Task: estimate the r2SCAN+rVV10 result for the reaction [C4H11N]* + HfCl4 → [C4H11N]·HfCl4 at a full inhibitor layer of butylamine (bound by BuNH2 → C4H11N*; 1.7 per nm²), less one molecule per cell, on a-Si3N4 with 4.3 NH2/nm² and 4.3 NH/nm² (lateral cell area: 1.16 nm²) (remark: not checked against measurements; its edge-sharing tetrahedra may be unusually reactive; one patch of a glass that a learned potential made; the reference layer relaxed to a lower form; the slab has a lower form).
Answer: ΔE_TS (vs. separated reactants) -0.36 eV, activation energy from the adsorbed state 2.35 eV, adsorbed-product state energy with respect to the isolated reactants -0.52 eV and overall energy change of reaction from isolated reactants to isolated products 0.70 eV

Task: estimate the B2GP-PLYP-D3(BJ)//ωB97X-D3(BJ) result for the reaction GaF2(OH)(g) + e⁻ → GaF(OH)(g) + F⁻(g) (remark: not checked against measurements).
Answer: thermochemical onset at 0 K 1.89 eV